1. Cs2Ni2As2O3(AsO4)2 in P3: r2SCAN+U largest atomic moment 1.72 μB, magnetisation 0.00 T, lead of parallel spins over the best other order -5 meV per magnetic atom